Relaxed structures from a DFT study of these cases:
- a Si vacancy with added 2 H near the interface of SiO2 on Si0.75Ge0.25(001) strained to Si
- a Si vacancy near the interface of SiO2 on Si0.75Ge0.25(001) strained to Si

They can include metastable forms and reference structures, such as a clean host or a free molecule. Learned potentials proposed many of the starting structures, and made any amorphous part.

A periodic cell (Ge20H8O69Si112), relaxed in r2SCAN:
209
Lattice="10.8886 0 0 0 10.8886 0 0.5327 0.1803 30.2467" pbc="T T T"
O 8.334 2.717 0.246
O 2.828 8.202 0.154
Si 4.409 4.105 0.616
Si 1.671 7.105 0.591
Si 3.951 9.322 0.631
Si 1.292 1.281 0.702
Si 9.155 9.103 0.739
Si 7.261 1.565 0.752
Si 9.448 3.787 0.839
Si 7.458 7.383 0.757
Si 2.823 5.413 1.834
Si 5.59 8.207 1.946
Si 2.835 0.047 1.968
Si 5.686 2.767 2.04
Si 8.322 5.532 1.971
Si 0.105 8.206 1.96
Si 8.302 10.852 2.086
Si 0.053 2.609 2.173
Si 4.219 1.413 3.323
Si 1.505 4.079 3.312
Si 4.205 6.777 3.254
Si 1.471 9.562 3.339
Si 6.992 4.154 3.391
Si 9.704 6.822 3.373
Si 6.862 9.56 3.405
Si 9.614 1.284 3.516
Si 2.87 8.178 4.647
Si 2.879 2.773 4.708
Ge 5.529 5.452 4.744
Si 8.306 8.205 4.716
Ge 5.516 0.032 4.781
Si 8.307 2.763 4.775
Ge 0.141 5.424 4.751
Ge 0.124 10.829 4.84
Ge 1.515 1.412 6.145
Ge 1.53 6.848 6.128
Ge 6.949 6.847 6.134
Si 4.159 9.51 6.124
Ge 6.926 1.421 6.179
Si 4.182 4.092 6.167
Si 9.655 4.079 6.166
Si 9.608 9.503 6.209
Si 11.006 2.754 7.543
Si 8.296 5.438 7.522
Si 5.549 8.203 7.508
Si 11.004 8.169 7.541
Si 2.852 10.889 7.511
Si 5.544 2.767 7.556
Si 2.85 5.461 7.551
Si 8.289 10.919 7.573
Si 4.169 1.395 8.873
Si 9.63 1.443 8.933
Si 1.481 4.085 8.909
Si 6.943 4.09 8.912
Si 4.213 6.844 8.891
Si 9.64 6.802 8.882
Si 1.494 9.542 8.875
Si 6.902 9.542 8.893
Si 8.277 8.164 10.22
Si 2.854 2.75 10.277
Ge 5.545 5.431 10.285
Ge 10.961 5.413 10.303
Si 2.882 8.228 10.253
Ge 5.511 10.922 10.266
Ge 11.022 10.929 10.251
Si 8.299 2.814 10.363
Si 9.616 9.543 11.548
Ge 1.551 6.801 11.614
Ge 1.508 1.413 11.721
Ge 6.88 1.408 11.705
Si 4.184 4.064 11.703
Ge 6.939 6.817 11.687
Si 4.158 9.597 11.704
Si 9.613 4.168 11.845
Si 11.011 8.214 12.846
Si 5.57 8.243 12.991
Si 8.249 10.809 12.956
Si 11.002 2.753 13.115
Si 2.874 5.441 13.076
Si 5.48 2.726 13.15
Si 2.818 10.903 13.169
Si 8.202 5.527 13.274
H 10.068 7.328 13.635
Si 9.557 1.291 14.283
Si 4.244 6.899 14.348
Si 7.146 9.292 14.369
Si 1.372 9.431 14.357
Si 6.849 4.084 14.51
Si 1.452 4.165 14.467
Si 4.202 1.35 14.587
Si 8.691 7.035 15.172
Si 10.787 10.7 15.628
Si 8.327 2.687 15.715
Si 2.795 8.153 15.704
Ge 5.679 5.715 15.842
Ge 5.766 10.762 15.846
Ge 10.877 5.599 15.857
Si 3.004 2.98 15.993
O 0.982 0.826 16.338
H 8.271 9.092 16.64
Si 10.05 3.657 16.988
Si 4.098 9.529 17.047
Si 1.724 6.63 17.138
Si 7.282 1.219 17.187
Si 4.122 4.651 17.154
Ge 7.175 7.027 17.337
Si 9.306 9.89 17.309
Si 0.759 1.99 17.442
O 2.281 2.568 17.456
O 2.892 5.609 17.678
H 3.267 10.5 17.818
O 8.464 0.295 17.868
O 6.561 2.048 18.386
H 9.615 3.91 18.375
O 1.078 7.356 18.446
O 4.941 4.131 18.459
Si 5.56 8.492 18.511
O 9.875 8.988 18.548
O 11.159 1.222 18.777
Si 6.232 3.441 19.137
O 7.549 4.393 19.188
O 9.63 6.387 19.229
Si 10.601 7.696 19.232
Si 8.046 5.946 19.378
O 6.057 9.819 19.382
O 4.995 7.439 19.66
Si 10.892 1.247 20.364
O 5.796 3.118 20.64
O 9.307 1.185 20.732
O 11.035 8.136 20.728
O 4.675 0.753 20.941
O 0.641 2.615 20.903
Si 5.677 10.376 20.87
O 7.792 6.259 20.97
O 0.684 10.79 20.976
Si 4.656 7.605 21.25
O 3.227 2.878 21.306
Si 4.705 2.285 21.48
O 3.119 7.192 21.542
O 1.619 4.954 21.584
O 4.95 9.151 21.649
O 7.035 10.872 21.567
Si 10.93 9.462 21.65
Si 1.757 3.338 21.807
Si 8.58 0.261 21.856
O 9.35 9.727 21.908
O 5.567 6.648 22.17
Si 7.05 6.061 22.402
Si 2.386 6.076 22.46
O 6.989 4.507 22.878
O 5.232 2.446 23.009
O 0.79 9.221 23.052
O 8.713 0.998 23.278
O 1.439 2.876 23.318
O 3.502 5.253 23.301
O 1.424 6.75 23.56
O 7.734 6.924 23.593
Si 6.197 3.459 23.839
H 1.893 3.291 24.059
Si 0.7 8.056 24.166
O 10.065 7.673 24.459
Si 8.095 1.21 24.745
O 7.197 2.555 24.729
Si 3.915 5.125 24.848
O 5.31 4.325 24.882
Si 8.616 7.189 24.922
O 7.212 10.789 25.153
O 2.717 4.248 25.517
O 4.065 6.575 25.53
O 1.376 8.561 25.527
O 8.736 5.792 25.749
O 9.34 1.434 25.753
O 8.003 8.356 25.88
O 5.476 8.81 25.935
Si 6.919 9.537 26.146
H 2.823 10.575 26.052
O 0.774 2.697 26.387
Si 4.568 7.651 26.633
Si 2.159 9.414 26.655
Si 2.05 3.581 26.831
Si 10.176 2.233 26.874
O 9.373 3.602 27.232
Si 8.992 5.183 27.226
O 3.282 8.398 27.279
O 3.155 2.631 27.524
O 5.342 4.141 27.64
O 5.424 6.821 27.741
O 6.949 10.162 27.651
O 1.658 4.776 27.836
O 1.113 9.945 27.776
O 10.213 6.03 27.906
O 5.389 1.435 27.956
O 10.379 1.186 28.101
O 7.636 5.37 28.079
Si 4.597 2.818 28.225
Si 6.048 5.443 28.324
Si 6.177 0.227 28.71
Si 0.6 5.542 28.785
Si 11.046 10.761 28.794
O 9.93 9.749 29.406
O 1.396 6.754 29.499
O 5.125 10.201 29.538
H 7.702 7.334 29.569
O 7.244 0.943 29.686
O 4.425 3.12 29.812
O 10.922 4.484 29.859
O 5.769 5.368 29.927
H 2.342 2.413 29.96
O 0.985 0.335 30.101

A periodic cell (Ge20H8O69Si112), relaxed in r2SCAN:
209
Lattice="10.8886 0 0 0 10.8886 0 0.5327 0.1803 30.2467" pbc="T T T"
O 2.845 8.159 0.158
O 8.354 2.671 0.255
Si 4.447 4.094 0.643
Si 1.69 7.066 0.611
Si 3.96 9.287 0.633
Si 1.314 1.24 0.715
Si 7.273 1.533 0.773
Si 9.474 3.735 0.841
Si 7.49 7.337 0.756
Si 9.174 9.07 0.75
Si 2.851 5.379 1.853
Si 5.614 8.163 1.932
Si 8.353 5.481 1.965
Si 0.127 8.162 1.977
Si 2.851 10.884 1.98
Si 5.711 2.734 2.064
Si 8.317 10.809 2.099
Si 0.077 2.562 2.181
Si 4.247 1.355 3.328
Si 1.54 4.019 3.315
Si 4.244 6.736 3.26
Si 7.038 4.107 3.403
Si 9.734 6.748 3.377
Si 1.504 9.507 3.355
Si 6.884 9.498 3.407
Si 9.647 1.228 3.521
Si 2.906 2.705 4.711
Ge 5.569 5.401 4.744
Si 2.909 8.122 4.659
Si 8.33 8.129 4.705
Si 8.346 2.702 4.782
Ge 0.174 5.345 4.759
Ge 0.154 10.77 4.847
Ge 5.539 10.854 4.789
Si 4.225 4.024 6.146
Ge 1.565 6.777 6.118
Ge 6.987 6.781 6.148
Ge 1.556 1.337 6.158
Ge 6.969 1.347 6.171
Si 9.709 3.98 6.19
Si 4.196 9.441 6.152
Si 9.644 9.411 6.185
Si 5.581 2.696 7.532
Si 2.891 5.385 7.521
Si 8.358 5.367 7.512
Si 0.151 8.091 7.527
Si 5.593 8.133 7.538
Si 2.873 10.807 7.538
Si 8.325 10.81 7.539
Si 0.159 2.633 7.589
Si 9.678 1.23 8.948
Si 4.22 1.321 8.857
Si 1.543 4.016 8.889
Si 7.004 4.007 8.866
Si 9.695 6.73 8.883
Si 4.225 6.765 8.884
Si 1.506 9.442 8.9
Si 6.969 9.474 8.914
Si 2.907 2.672 10.247
Ge 5.607 5.366 10.219
Si 8.358 8.096 10.246
Si 8.333 2.641 10.258
Ge 11.052 5.361 10.281
Si 2.894 8.141 10.272
Ge 5.555 10.853 10.261
Ge 11.011 10.691 10.387
Si 4.302 3.981 11.625
Si 9.679 3.972 11.638
Ge 6.958 6.775 11.633
Ge 1.555 1.307 11.658
Ge 6.944 1.321 11.699
Ge 1.589 6.731 11.698
Si 4.191 9.524 11.68
Si 9.67 9.221 11.829
Si 8.259 5.29 12.947
Si 11.076 2.678 13.013
Si 3.055 5.369 12.995
Si 5.595 8.201 12.981
Si 8.281 10.726 12.992
Si 5.556 2.705 13.136
Si 2.874 10.867 13.125
Si 11.082 7.805 13.296
H 9.138 6.147 13.775
Si 9.621 1.263 14.21
Si 1.634 4.068 14.293
Si 4.309 6.876 14.364
Si 1.464 9.431 14.373
Si 6.866 9.531 14.433
Si 4.164 1.414 14.55
Si 6.948 4.101 14.458
Ge 0.357 5.747 15.358
H 8.998 7.289 15.396
Si 8.424 2.707 15.62
Si 10.901 10.788 15.602
Si 2.932 8.239 15.717
Ge 5.806 5.744 15.836
Ge 5.628 0.1 15.903
Si 3.025 3.018 15.938
Si 8.13 8.328 15.988
O 0.948 1.055 16.297
Si 10.105 3.975 16.639
Si 1.851 6.655 17.021
Si 7.356 1.272 17.136
Si 4.216 4.642 17.076
Si 4.013 9.714 17.127
Si 9.407 9.843 17.137
Si 0.705 2.25 17.37
O 2.264 2.733 17.421
O 3.008 5.638 17.594
Ge 6.837 7.204 17.595
O 8.418 0.152 17.695
H 3.014 10.649 17.721
H 9.576 4.504 17.907
O 1.034 7.203 18.318
O 6.787 2.104 18.414
O 5.011 4.077 18.382
O 10.014 9.056 18.441
O 10.992 1.542 18.7
Si 5.291 8.62 18.696
Si 6.318 3.479 19.119
Si 10.635 7.724 19.134
O 7.57 4.517 19.186
O 9.557 6.509 19.226
Si 7.99 6.083 19.419
O 5.961 9.877 19.538
O 4.672 7.617 19.842
Si 10.842 1.387 20.302
O 5.84 3.148 20.611
O 11.12 8.2 20.603
O 9.277 1.311 20.759
O 0.643 10.878 20.8
O 0.649 2.696 20.908
O 4.622 0.84 21.022
O 7.718 6.382 21.002
Si 5.633 10.47 21.016
O 3.244 3.045 21.223
Si 4.692 2.4 21.46
Si 4.544 7.746 21.456
Si 10.935 9.533 21.503
O 1.578 5.046 21.645
O 7.016 10.993 21.643
O 9.343 9.773 21.738
Si 8.589 0.315 21.849
Si 1.773 3.425 21.795
O 3.022 7.361 21.818
O 4.937 9.27 21.865
O 5.51 6.734 22.259
Si 7.007 6.157 22.444
Si 2.291 6.147 22.593
O 6.979 4.592 22.881
O 0.764 9.284 22.926
O 5.176 2.581 22.997
O 8.79 0.929 23.324
O 1.524 2.884 23.294
O 3.421 5.302 23.387
O 7.733 6.997 23.622
O 1.264 6.787 23.655
Si 6.195 3.528 23.83
H 1.993 3.272 24.041
Si 0.649 8.207 24.128
O 10.003 7.935 24.496
O 7.2 2.562 24.647
Si 8.083 1.206 24.743
O 5.336 4.393 24.899
Si 3.905 5.133 24.908
Si 8.616 7.282 24.948
O 7.164 10.807 25.156
O 1.416 8.776 25.414
O 2.755 4.182 25.554
O 4.018 6.577 25.603
O 8.84 5.875 25.739
O 9.282 1.449 25.799
O 7.928 8.368 25.941
O 5.412 8.84 25.977
Si 6.861 9.565 26.166
H 2.887 10.685 26.17
O 0.751 2.673 26.402
Si 2.152 9.511 26.649
Si 4.509 7.68 26.684
Si 10.141 2.251 26.899
Si 2.025 3.558 26.853
O 9.367 3.647 27.222
Si 8.988 5.229 27.219
O 3.203 8.428 27.287
O 3.104 2.622 27.605
O 5.268 4.169 27.655
O 1.049 9.99 27.735
O 6.922 10.194 27.662
O 1.608 4.795 27.794
O 5.353 6.856 27.808
O 5.373 1.457 27.975
O 7.578 5.405 27.982
O 10.169 6.051 27.992
O 10.329 1.219 28.143
Si 4.566 2.828 28.259
Si 6.009 5.462 28.326
Si 6.149 0.241 28.729
Si 0.585 5.524 28.805
Si 11.015 10.781 28.8
O 9.926 9.745 29.422
O 1.404 6.713 29.529
O 5.099 10.198 29.541
H 7.749 7.283 29.567
O 7.222 0.931 29.712
O 4.442 3.113 29.849
O 10.951 4.421 29.856
O 5.81 5.346 29.939
H 2.389 2.378 29.998
O 0.993 0.324 30.09

A periodic cell (Ge20H8O69Si112, charge +1, net moment 1 μB), relaxed in r2SCAN:
209
Lattice="10.8886 0 0 0 10.8886 0 0.5327 0.1803 30.2467" pbc="T T T"
O 2.829 8.198 0.139
O 8.348 2.71 0.238
Si 4.414 4.12 0.621
Si 1.668 7.105 0.569
Si 3.95 9.321 0.607
Si 1.29 1.277 0.691
Si 7.266 1.569 0.74
Si 7.466 7.373 0.736
Si 9.153 9.101 0.721
Si 9.463 3.781 0.817
Si 2.825 5.421 1.83
Si 8.338 5.524 1.949
Si 0.11 8.207 1.943
Si 5.598 8.204 1.92
Si 2.841 0.04 1.952
Si 5.7 2.774 2.035
Si 8.309 10.85 2.073
Si 0.071 2.615 2.162
Si 4.221 6.778 3.234
Si 4.234 1.405 3.297
Si 1.522 4.075 3.299
Si 9.723 6.806 3.348
Si 1.486 9.553 3.319
Si 7.019 4.15 3.375
Si 6.871 9.551 3.382
Si 9.633 1.28 3.492
Si 2.891 8.173 4.635
Si 2.9 2.761 4.689
Ge 0.162 5.414 4.739
Ge 5.554 5.45 4.722
Si 8.321 8.186 4.681
Si 8.332 2.756 4.761
Ge 0.145 10.822 4.819
Ge 5.528 10.914 4.763
Ge 1.543 1.395 6.121
Si 4.217 4.077 6.131
Ge 1.561 6.83 6.107
Ge 6.974 6.84 6.113
Si 4.177 9.505 6.111
Ge 6.95 1.409 6.151
Si 9.687 4.062 6.152
Si 9.632 9.473 6.161
Si 0.153 2.727 7.529
Si 5.572 2.756 7.534
Si 2.898 5.441 7.524
Si 8.327 5.429 7.498
Si 0.141 8.151 7.507
Si 5.575 8.197 7.492
Si 2.87 10.876 7.509
Si 8.311 10.879 7.517
Si 4.205 1.384 8.856
Si 9.66 1.368 8.871
Si 1.54 4.063 8.871
Si 6.975 4.086 8.88
Si 4.248 6.836 8.867
Si 9.673 6.791 8.853
Si 1.505 9.513 8.855
Si 6.929 9.54 8.87
Ge 11.031 5.404 10.243
Si 2.903 8.203 10.226
Si 8.315 8.167 10.19
Si 2.907 2.739 10.266
Si 8.318 2.724 10.26
Ge 5.605 5.443 10.277
Ge 5.542 10.911 10.264
Ge 11.019 10.867 10.251
Ge 1.574 6.797 11.6
Si 9.61 9.496 11.593
Ge 1.552 1.355 11.655
Ge 6.911 1.417 11.697
Si 9.686 4.044 11.659
Si 4.25 4.075 11.683
Ge 7.01 6.853 11.69
Si 4.184 9.562 11.673
Si 11.003 8.129 12.876
Si 11.044 2.685 13.024
Si 8.312 5.349 13.009
Si 2.934 5.445 13.048
Si 5.567 8.228 13.006
Si 8.238 10.812 12.981
Si 2.851 10.881 13.131
Si 5.561 2.794 13.163
H 10.161 7.168 13.656
Si 9.604 1.284 14.25
Si 1.541 4.066 14.343
Si 1.396 9.412 14.312
Si 4.272 6.885 14.383
Si 6.874 9.539 14.43
Si 4.169 1.432 14.535
Si 7.004 4.159 14.524
H 9.012 7.232 15.352
Si 10.874 10.736 15.592
Si 8.381 2.647 15.708
Si 2.796 8.161 15.696
Ge 11.155 5.292 15.88
Ge 5.779 5.754 15.864
Ge 5.565 10.937 15.92
Si 3.017 2.998 15.964
Si 8.149 8.285 15.968
O 1.054 0.89 16.281
Si 10.06 3.575 17.046
Si 4.21 4.627 17.111
Si 1.821 6.598 17.149
Si 3.918 9.639 17.091
Si 7.289 1.191 17.173
Si 9.402 9.793 17.161
O 2.316 2.605 17.442
Si 0.817 1.963 17.471
Ge 6.838 7.203 17.598
O 3.047 5.647 17.68
H 2.97 10.58 17.749
O 8.38 10.971 17.697
O 5.002 4.001 18.381
H 9.623 3.96 18.398
O 1.079 7.238 18.44
O 6.787 2.051 18.457
O 10.004 9.02 18.474
Si 5.237 8.586 18.661
O 0.356 1.147 18.784
Si 6.308 3.435 19.143
O 7.533 4.507 19.172
O 9.561 6.457 19.182
Si 10.62 7.699 19.201
Si 7.988 6.059 19.422
O 5.873 9.869 19.482
O 4.614 7.581 19.797
Si 10.941 1.217 20.376
O 5.843 3.121 20.637
O 9.347 1.161 20.715
O 11.042 8.134 20.696
O 0.679 2.608 20.874
O 7.748 6.361 21.006
Si 5.625 10.419 20.996
O 0.721 10.771 21.019
O 4.641 0.805 21.062
O 3.256 2.996 21.243
Si 4.507 7.694 21.417
Si 4.706 2.364 21.498
O 1.574 4.979 21.638
O 7.048 10.887 21.569
Si 10.945 9.434 21.66
Si 1.774 3.359 21.791
O 2.99 7.306 21.805
O 4.93 9.209 21.83
Si 8.601 0.256 21.852
O 9.365 9.719 21.906
O 5.485 6.66 22.171
Si 6.985 6.127 22.427
Si 2.299 6.072 22.589
O 6.985 4.565 22.871
O 5.196 2.554 23.029
O 0.801 9.141 23.053
O 8.732 1.002 23.27
O 1.504 2.821 23.287
O 3.462 5.243 23.353
O 7.631 6.992 23.631
O 1.302 6.652 23.713
Si 6.207 3.523 23.852
H 1.961 3.217 24.036
Si 0.634 8.034 24.217
O 9.973 7.744 24.455
Si 8.087 1.221 24.728
O 7.207 2.58 24.697
O 5.353 4.402 24.91
Si 3.917 5.129 24.89
Si 8.547 7.226 24.945
O 7.186 10.806 25.127
O 2.759 4.193 25.541
O 4.019 6.59 25.561
O 1.296 8.565 25.574
O 8.703 5.817 25.745
O 9.316 1.434 25.757
O 7.95 8.375 25.926
O 5.431 8.843 25.934
H 2.78 10.575 26.006
Si 6.876 9.57 26.139
O 0.751 2.697 26.381
Si 4.535 7.681 26.643
Si 2.124 9.436 26.655
Si 2.027 3.573 26.838
Si 10.15 2.245 26.87
O 9.351 3.619 27.216
Si 8.957 5.196 27.218
O 3.25 8.43 27.288
O 3.099 2.626 27.588
O 6.922 10.207 27.635
O 5.264 4.177 27.651
O 1.624 4.806 27.792
O 5.399 6.857 27.752
O 1.112 9.997 27.79
O 10.168 6.043 27.92
O 5.369 1.472 27.962
O 10.347 1.213 28.113
O 7.593 5.365 28.061
Si 4.556 2.838 28.246
Si 6.01 5.466 28.319
Si 6.155 0.257 28.701
Si 0.578 5.553 28.763
Si 11.019 10.787 28.797
O 9.912 9.752 29.392
O 1.381 6.757 29.488
H 7.716 7.318 29.549
O 5.109 10.218 29.524
O 7.228 0.954 29.685
O 4.418 3.127 29.839
O 10.935 4.475 29.839
H 2.345 2.387 29.937
O 5.757 5.388 29.929
O 0.932 0.346 30.128

A periodic cell (Ge20H8O69Si112, charge +1, net moment 1 μB), relaxed in r2SCAN:
209
Lattice="10.8886 0 0 0 10.8886 0 0.5327 0.1803 30.2467" pbc="T T T"
O 2.819 8.218 0.156
O 8.328 2.734 0.253
Si 4.404 4.128 0.625
Si 1.661 7.12 0.587
Si 3.943 9.337 0.628
Si 1.285 1.296 0.702
Si 9.147 9.121 0.749
Si 7.254 1.582 0.754
Si 9.443 3.803 0.841
Si 7.455 7.397 0.765
Si 2.816 5.434 1.839
Si 5.583 8.225 1.948
Si 2.832 0.063 1.969
Si 5.685 2.789 2.046
Si 8.323 5.549 1.98
Si 0.102 8.224 1.964
Si 8.296 10.872 2.093
Si 0.05 2.626 2.176
Si 4.216 1.432 3.324
Si 1.502 4.096 3.314
Si 4.202 6.796 3.257
Si 1.471 9.579 3.341
Si 6.995 4.172 3.399
Si 9.705 6.842 3.382
Si 6.854 9.579 3.408
Si 9.611 1.303 3.519
Si 2.88 2.793 4.712
Ge 5.531 5.473 4.746
Si 2.871 8.197 4.652
Si 8.302 8.228 4.717
Ge 5.512 0.054 4.788
Si 8.311 2.783 4.783
Ge 0.143 5.44 4.758
Ge 0.125 10.849 4.841
Ge 1.518 1.428 6.146
Ge 1.535 6.865 6.133
Ge 6.954 6.866 6.136
Si 4.158 9.529 6.132
Ge 6.926 1.444 6.183
Si 4.188 4.112 6.168
Si 9.662 4.095 6.176
Si 9.604 9.53 6.208
Si 8.302 5.457 7.526
Si 5.56 8.227 7.51
Si 10.994 8.186 7.528
Si 2.848 10.907 7.521
Si 8.291 0.062 7.58
Si 5.549 2.793 7.563
Si 11.016 2.767 7.553
Si 2.864 5.479 7.557
Si 4.18 1.414 8.872
Si 1.502 4.096 8.91
Si 6.956 4.117 8.925
Si 9.646 6.821 8.884
Si 4.231 6.87 8.894
Si 1.469 9.557 8.864
Si 6.914 9.565 8.897
Si 9.632 1.471 8.952
Si 2.867 8.246 10.221
Si 8.284 8.182 10.226
Ge 5.53 0.062 10.268
Si 2.874 2.762 10.283
Ge 10.986 5.436 10.292
Ge 5.566 5.459 10.305
Ge 10.991 10.921 10.263
Si 8.312 2.861 10.393
Ge 1.576 6.814 11.604
Si 9.606 9.524 11.593
Si 4.123 9.627 11.648
Ge 1.493 1.418 11.685
Ge 6.901 1.435 11.721
Si 4.217 4.08 11.71
Ge 6.953 6.872 11.729
Si 9.638 4.253 11.868
Si 11.023 8.175 12.861
Si 5.47 8.265 12.955
Si 8.226 10.802 12.99
Si 11.009 2.769 13.076
Si 2.89 5.437 13.072
Si 2.822 10.931 13.128
Si 5.538 2.787 13.173
Si 8.256 5.651 13.365
H 10.197 7.279 13.724
Si 9.579 1.306 14.252
Si 1.448 9.395 14.306
Si 1.517 4.092 14.438
Si 4.244 6.883 14.367
Si 6.862 9.453 14.38
Si 4.167 1.416 14.544
Si 6.949 4.12 14.571
Si 8.064 7.623 15.404
Si 10.931 10.765 15.506
Si 2.784 8.105 15.733
Si 8.369 2.623 15.756
Ge 11.044 5.383 15.904
Ge 5.721 5.729 15.866
H 9.296 8.583 15.908
Ge 5.553 10.855 15.877
Si 3.015 2.969 15.976
O 1.092 0.843 16.297
Si 7.269 1.076 17.122
Si 10.085 3.556 17.053
Si 4.201 4.574 17.14
Si 3.96 9.56 17.1
Si 9.542 9.757 17.102
Si 1.818 6.515 17.188
Si 0.819 1.941 17.464
O 2.323 2.567 17.467
Ge 7.003 7.14 17.51
O 8.29 10.693 17.507
O 3.044 5.573 17.748
H 3.06 10.485 17.846
O 5.063 3.879 18.327
O 9.926 8.809 18.339
H 9.677 3.849 18.438
O 6.838 1.893 18.469
O 1.131 7.194 18.5
Si 5.38 8.546 18.609
O 11.19 1.094 18.748
Si 6.352 3.307 19.113
O 7.573 4.383 19.136
O 9.617 6.313 19.211
Si 10.625 7.587 19.196
Si 8.03 5.93 19.393
O 5.947 9.85 19.444
O 4.817 7.496 19.741
Si 10.929 1.204 20.349
O 5.872 3.044 20.612
O 9.339 1.166 20.709
O 10.973 8.139 20.663
O 0.709 2.585 20.814
O 4.631 0.759 21.022
O 7.749 6.258 20.964
Si 5.642 10.393 20.954
O 0.701 10.753 20.986
O 3.279 2.97 21.222
Si 4.583 7.635 21.352
Si 4.719 2.314 21.477
O 1.593 4.955 21.595
Si 10.915 9.431 21.642
O 7.038 10.899 21.56
O 3.05 7.241 21.677
Si 1.791 3.337 21.752
O 4.952 9.164 21.759
Si 8.588 0.271 21.854
O 9.343 9.728 21.905
O 5.529 6.635 22.182
Si 7.021 6.07 22.414
Si 2.336 6.057 22.525
O 6.989 4.515 22.874
O 5.208 2.501 23.008
O 0.789 9.14 23.02
O 1.497 2.799 23.242
O 8.721 1.017 23.268
O 3.474 5.234 23.325
O 1.345 6.676 23.631
O 7.707 6.944 23.589
Si 6.194 3.481 23.851
H 1.917 3.208 24.006
Si 0.664 8.03 24.188
O 10.016 7.711 24.473
Si 8.091 1.214 24.74
O 7.188 2.556 24.719
O 5.323 4.359 24.893
Si 3.907 5.124 24.871
Si 8.576 7.2 24.934
O 7.207 10.789 25.132
O 2.726 4.225 25.531
O 4.041 6.586 25.535
O 1.352 8.571 25.525
O 8.709 5.797 25.745
O 9.331 1.439 25.75
O 7.955 8.355 25.895
O 5.44 8.836 25.935
H 2.799 10.584 26.047
Si 6.889 9.553 26.144
O 0.756 2.706 26.387
Si 4.543 7.668 26.635
Si 2.135 9.426 26.656
Si 2.033 3.583 26.843
Si 10.158 2.243 26.876
O 9.351 3.611 27.227
Si 8.969 5.191 27.226
O 3.253 8.408 27.282
O 3.125 2.635 27.561
O 5.301 4.165 27.648
O 6.93 10.193 27.641
O 5.406 6.843 27.741
O 1.638 4.795 27.828
O 1.089 9.959 27.775
O 10.19 6.04 27.905
O 5.377 1.461 27.966
O 10.358 1.201 28.107
O 7.612 5.379 28.076
Si 4.574 2.835 28.243
Si 6.025 5.462 28.325
Si 6.165 0.249 28.711
Si 0.583 5.558 28.781
Si 11.03 10.778 28.798
O 9.918 9.766 29.417
O 1.38 6.769 29.5
O 5.116 10.216 29.538
H 7.702 7.341 29.578
O 7.234 0.957 29.692
O 4.42 3.134 29.832
O 10.913 4.501 29.86
O 5.754 5.392 29.931
H 2.336 2.434 29.969
O 0.977 0.352 30.1
